According to TASK, an O vacancy near the interface of monoclinic HfO2(001) on amorphous SiO2 (2.0 Å into the amorphous SiO2 from interface 1, at a site bonded to 2 Si) (remark: one site in one model; a metastable level in HSE06; a nearby site is lower; a lower state of another sort isn't counted; the same calculation in HSE06 missed its lab check) has a CTL (+1/0) relative to the m-HfO2 VBM of 3.19 eV.
At the LAK + Landauer transport level, Ru in the Σ = 5 (210) symmetric tilt boundary of fcc Ir, tilt axis [001] (substituted for Ir, areal solute concentration 3.03 atoms/nm²) (remark: the same calculation in r2SCAN missed its lab check on pure metals' clean boundaries; the solute hardly binds there; the solute's site lies off the boundary plane; may not be converged) shows an added area-specific resistance vs. the undoped boundary of 0.067 fΩ m², an AR of 0.552 fΩ m², a mean electron reflection probability of 52.7 % and a ballistic Landauer conductance per unit area of 0.9551 ×10¹⁵ S/m².
According to ωB97M-V//ωB97X-D3(BJ), the dissociative attachment process e + CHF2I → I⁻ + CHF2 in the gas phase (remark: not checked against measurements) has a 0 K thermochemical limit for the reaction of -0.74 eV.
According to PBEsol + defect scattering theory, Ni on Cu's site in CuAl in C2/m (the 4i Cu site whose nearest neighbor is Al at 2.49 Å, cell with β = 125°) (remark: not checked against measurements) has a direction-averaged residual resistivity per atomic percent in the dilute limit of 0.987 μΩ cm per at.%.
According to r²SCAN with HSE06 band edges, a P substitutional on Se in zinc-blende ZnSe in F-43m, cubic (growth conditions chosen to minimise the dopant's formation energy, chemical potentials of -0.4 eV (P) and -1.5 eV (Se) referenced to the elements) (remark: not checked against measurements) has an E_form at the VBM (q = 0) of 1.10 eV, an E_form at the VBM (q = -1) of 1.64 eV and a formation energy ΔE_f with the Fermi level at the center of the bandgap of 0.43 eV.
According to HSE06, a stack of orthorhombic Hf0.5Zr0.5O2 between W(001) electrodes with 6.0 more O per nm² (interface 2) (remark: one small model of the interface; this method failed its lab check on electron barriers) has an energy separation of the Fermi level above the oxide valence band maximum of 3.46 eV.
According to r2SCAN, the antiphase boundary on (112) in GaAs in F-43m (after sliding sideways from the ideal structure, mean of two inequivalent boundaries) (remark: not checked against measurements; the two boundaries charge each other, so it depends on their spacing) has a fault energy per unit area of 692 mJ/m².
At the ωB97M-V//r²SCAN+rVV10 level, the reaction [C11H19O2]* + Hf(NMe2)4 → NMe2* + [C11H19O2]Hf(NMe2)3 (Hf(NMe2)4 = tetrakis(dimethylamido)hafnium) at a full inhibitor layer of 2,2,6,6-tetramethyl-3,5-heptanedione (enol) (bound by Hthd + NH2* → C11H19O2* + NH3; 1.7 per nm²), less one molecule per cell, on amorphous Si3N4, surface groups: 4.3 NH2/nm² + 4.3 NH/nm² (cell footprint 1.16 nm²) (remark: not checked against measurements; from a constrained structure, not a true saddle; its edge-sharing tetrahedra may be unusually reactive; one patch of a glass that a learned potential made; other bonds change too; the reference layer relaxed to a lower form; the slab has a lower form) shows a transition-state energy relative to the separated reactants of 4.16 eV and a surface reaction barrier starting from the adsorbed state of 5.34 eV.
According to ωB97X-D3(BJ), gaseous MoF2Cl2⁻ (quartet, anion of: dichlorodifluoromolybdenum) has a zero-point energy of 0.153 eV, a lowest harmonic vibrational wavenumber of 71 cm⁻¹ and a highest harmonic frequency ω_max of 635 cm⁻¹.
At the r2SCAN level, BaTiO3 (barium titanate) in P4mm, tetragonal (tetragonal perovskite structure, in tension along [100], other stresses relaxed) (remark: in r2SCAN the structure is unstable, or nearly so, even before it's strained) shows a transverse strain ε_⊥ orthogonal to [010] and the load under an applied tensile strain of 30% of -5.8 % and a transverse strain ε_⊥ orthogonal to [010] and the load under an applied tensile strain of 32.5% of -5.9 %.
According to transition-state theory on rev-vdW-DF2//r²SCAN+rVV10, tetrakis(dimethylamido)molybdenum adsorbed on TiN(111) capped by 1 ML O in the next-layer N positions, with one in three O bearing H (cell footprint 0.93 nm²) (remark: not checked against measurements; a lower, reacted state exists) has an Arrhenius E_des for intact molecular desorption at 250 °C of 0.93 eV, a log10 of the molecular desorption rate constant in s⁻¹ at 150 °C of 6.9, a log10 of the molecular desorption rate constant in s⁻¹ at 250 °C of 9.0, a log10 of the molecular desorption rate constant in s⁻¹ at 350 °C of 10.4 and a log10 of the molecular desorption rate constant in s⁻¹ at 450 °C of 11.4.
According to rev-vdW-DF2, the reaction SiH2Cl* → SiHCl* + H* on Cu(111) has a r(Si···H) of the scissile bond in the transition structure of 2.16 Å, a magnitude of the TS imaginary frequency with the slab atoms held fixed of 550 cm⁻¹, a net adsorbate charge at the transition state from Bader analysis of -0.06 e and a change in forward activation energy on including zero-point energy of -0.09 eV.
At the DD-PBE0 level, substitutional N at the O site in low-density amorphous InGaZnO4 (ρ = 5.24 g/cm³) (on a threefold-coordinated O site with Ga (1.81, 1.85 Å) and Zn (2.01 Å) neighbors in the pristine host) (remark: a learned potential made the glass; not checked against measurements, and a related check on crystals missed; a single hole may be bound too weakly; one site in one model; may include the glass's own relaxation; includes a lasting rearrangement of the glass) shows an effective correlation energy U_eff of 0.77 eV.
According to optB88-vdW on rev-vdW-DF2 geometries, an ordered monolayer of the alkyne C6H10 (R-C≡CH → RCC* + ½ H2, R = butyl) on clean Mo(110) (areal density 3.58 nm⁻², 1-molecule supercell) (remark: not checked against measurements; noisy by about 0.05 eV) has a φ (uncoated substrate) of 4.85 eV.
At the r2SCAN level, C on Si's site next to Mg on Si's site in alpha-quartz SiO2 in P3221 (charge -2, atom: Mg with 4 O at 1.89 to 1.93 Å, part of the defect) shows a ground-state partial charge on magnesium from Bader analysis of 1.67 e.
According to PBEsol (partly with r²SCAN force constants) + T-matrix and Boltzmann transport, a P substitutional on Al in w-aluminum nitride (q = -2, P displaced from the lattice site, without electron-phonon scattering, isotropic average) (remark: the same calculation in r2SCAN missed its lab check on dopants that give free carriers; the defect's scattering is probably a little low; rough, as it's largely extrapolated to long waves) has a lattice thermal conductivity at 300 K for a defect concentration of 1 × 10²¹ cm⁻³ of 22.2 W/(m·K).
According to scalar-relativistic r²SCAN, the lithium–lead neutral-atom pair in isolation (interaction energy as a fraction of the bare internuclear repulsion, lowest state identified) (remark: not checked against measurements; lacks spin-orbit coupling, which matters here) has a ratio of the interatomic potential to the unscreened nuclear Coulomb repulsion at 0.7 Å of 0.0311, a ratio of the interatomic potential to the unscreened nuclear Coulomb repulsion at 0.8 Å of 0.0226, a ratio of the interatomic potential to the unscreened nuclear Coulomb repulsion at 0.9 Å of 0.0163, a ratio of the interatomic potential to the unscreened nuclear Coulomb repulsion at 1 Å of 0.0119, a ratio of the interatomic potential to the unscreened nuclear Coulomb repulsion at 1.1 Å of 0.00872 and a ratio of the interatomic potential to the unscreened nuclear Coulomb repulsion at 1.2 Å of 0.00646.
According to scalar-relativistic ωB97M-V, the sodium–nickel neutral-atom pair in isolation (lowest-energy state found, classical scattering from the repulsive branch, as a function of c.m. collision energy) (remark: not checked against measurements) has a momentum-transfer cross section at 100 eV of 2.67 Å², a momentum-transfer cross section at 300 eV of 1.55 Å², a momentum-transfer cross section at 1000 eV of 0.729 Å² and a momentum-transfer cross section at 3000 eV of 0.337 Å².
According to PBEsol ΔSCF on r²SCAN+rVV10 geometries, a C atom (in C10H9Ru; bonded to 2 C and Ru, and to Ru of the surface) of reacted RuCp2 (split into C10H9Ru (on Ru) and H (on Ru)) on clean Ru(0001) (coverage 0.99 × 10¹⁴ cm⁻²) (remark: not checked against measurements; other products may be lower) has a binding-energy shift ΔE_B of the C 1s level from that of C bound to H, 2 C and Ru in gaseous Cp2Ru after addition of the adsorbate-free surface's work function φ of -0.63 eV.
At the LC-ωPBE level, a near-interface N dangling bond back-bonded to three Ga atoms in SiO2/GaN(1-100) (0.8 Å into the GaN from interface 1, total charge 0, reaction: N• + H2 → N-H + H) (remark: one path at one site in one model; not checked against measurements) shows a formation energy of the initial state from the neutral dangling bond and gas-phase H2 of 0.26 eV, an E_TS − E(DB⁰) − E(H2, gas) of 0.42 eV and a reaction energy for infinitely separated reactants and products of -0.52 eV.
At the r²SCAN on r²SCAN+rVV10 geometries level, a free-standing (112) film of 2 cation layers cut from anatase (I41/amd) TiO2 (bare) (remark: not checked against measurements; the film left that phase as it relaxed, and what it became depends on the search) shows a surface excess energy per unit area relative to the parent crystal, averaged over both sides of 0.730 J m-2 and an unsigned vacuum potential jump ΔV_vac between opposite faces of 0.00 eV.
According to r2SCAN, an O atom (neighbours Ga at 1.85 Å (which has 4 O), Ga at 1.85 Å (3 O), Zn at 1.98 Å (5 O); 3.0 Å from the defect) at an O vacancy (charge +1; the missing O was bonded to 1 Ga and 2 Zn; nearest metals Ga at 1.8 Å, Zn at 2.0 Å, Zn at 2.3 Å, Zn at 3.1 Å and Zn at 3.1 Å) in amorphous In-Ga-Zn oxide (In:Ga:Zn = 1:1:4) (remark: a learned potential made the glass; this form is never the stable one in HSE06) has an integrated s spin density within the atom's PAW sphere of 0.005 electrons and an α minus β p-electron population in the atom's PAW sphere of 0.044 electrons.
At the RPBE level, atomic Cl adsorbed on bare CoSi2(111), ending in a Si-Co-Si trilayer (coverage 0.91 per nm²) shows a shortest Cl_ads–Si_surf bond distance of 2.19 Å.
According to PBE0-D3(BJ), gaseous Cr(dmamp)3 (dmamp: 1-dimethylamino-2-methyl-2-propoxo) has a μ of 3.18 D, an energy of the highest-lying occupied molecular orbital of -5.12 eV, a theoretical HOMO/LUMO gap, ΔE_H-L of 4.72 eV, a zero-point correction of 1588.1 kJ mol⁻¹, an absolute entropy at 298 K (standard state) of 770 J/(mol K) and a harmonic wavenumber of the most intense infrared absorption of 3019 cm⁻¹.
At the ωB97X-D3(BJ) level, gaseous VCl3(NMe2)⁺ (singlet, cation of: trichloro(dimethylamido)vanadium) shows a shortest central atom–ligand distance d(V–Cl) of 2.061 Å, a center-to-ligand d_max(V–Cl) of 2.088 Å, a V–N distance of 1.727 Å, a θ_min(Cl–V–Cl) of 110 deg, a maximum Cl-V-Cl angle of 111 deg and a smallest angle between V–Cl and V–N bonds at the same V atom of 107 deg.
At the HSE06 level, interstitial Fe in diamond cubic silicon in Fd-3m, cubic (ground-state structure at each charge state q) shows a formation energy relative to the unstrained crystal at -1.5% hydrostatic volume strain, charge +1, Fermi energy at the valence band edge of 52 meV, a formation energy relative to the unstrained crystal at +1.5% hydrostatic volume strain, charge +1, Fermi energy at the valence band edge of -50 meV, a strain-induced change in formation energy of the defect in charge state +1 with the Fermi level at the valence band maximum, most favourable orientation, (001) biaxial strain of -2% of 182 meV, a strain-induced change in formation energy of the defect in charge state +1 with the Fermi level at the valence band maximum, most favourable orientation, (001) biaxial strain of +2% of 82 meV, a formation enthalpy change of the defect in charge state +1 with uniaxial loading along [110] to -1% strain, preferred orientation, Fermi energy at the valence-band edge of 90 meV and a formation enthalpy change of the defect in charge state +1 with uniaxial loading along [110] to +1% strain, preferred orientation, Fermi energy at the valence-band edge of 15 meV.
According to RPBE//rev-vdW-DF2, the reaction MoOI3* → MoI3* + O* on Si-terminated tetragonal MoSi2(112) (remark: this method puts whole depositions too far uphill) has a ΔE_rxn (species adsorbed separately) of -0.94 eV.
At the detailed balance with unit sticking on rev-vdW-DF2 level, SiO on Si-terminated C54-TiSi2(111) (remark: this method missed its lab check on binding energies) shows a log10(k_des/s⁻¹) at 200 °C of -7.0, a log10(k_des/s⁻¹) at 300 °C of -2.9 and a log10(k_des/s⁻¹) at 400 °C of 0.0.
According to HSE06, non-defect Ga-O bond near the interface of a-InGaZnO4 covered by a-HfO2 (1.4 Å into the amorphous InGaZnO4 from interface 2, total charge 0, reaction: among the atoms of Ga-O + H2, a step that breaks Ga-O and H-H and forms Ga-O, In-H, Zn-O and O-H) (remark: one path at one site in one model; not checked against measurements) has a formation energy of the initial state from the neutral site and gas-phase H2 of 1.50 eV and a final-state energy relative to the isolated neutral site and gas-phase H2 of 1.31 eV.
According to r²SCAN+rVV10, La-for-Ga substitution at the (10-10) 180° domain wall of wurtzite-structure GaN (zigzag IDB*, defect charge 0 e, 1 defect/99 Å² of domain wall, wall constrained to stay flat while moving) (remark: not checked against measurements) has an energy barrier for the domain wall to step through the defect in the easier direction of 3.469 eV, an E_b (wall step through the defect, harder direction) of 3.767 eV, a highest overall energy barrier for domain-wall motion past the defect in the easier direction of 3.621 eV, an E_a for domain-wall motion past the defect (overall, hard direction) of 3.767 eV and a domain-wall propagation barrier in the absence of the defect, at equal wall area of 3.439 eV.
According to r²SCAN-D4//ωB97X-D3(BJ), gaseous IrOF (name: fluorooxoiridium) has a S–T gap E_triplet − E_singlet (without ZPVE) of 0.65 eV.
At the RPBE on r²SCAN geometries level, beryllium in place of an tantalum atom in amorphous Ta36Si14N50 (sample mean, one value per site) (remark: not checked against measurements; a learned potential made the glass; only 1 site gave a value) shows a ΔE_sub, reference: bulk Be, bulk Ta of 0.30 eV.